[ωB97M-V//r2SCAN+rVV10] amorphous SiO₂ surface with an OH density of 4.1 nm⁻², Mo(CO)6 adsorbed on a full inhibitor layer of butyl(dimethylamino)dimethylsilane (bound by SiMe2(nBu)(NMe2) + H* → SiC6H15* + C2H7N; 2.1 per nm²), less one molecule per cell,, 1.45 nm² cell (remark: not checked against measurements; one patch of a glass that a learned potential made; the slab has a lower form): molecular adsorption energy (negative if bound) = -0.60 eV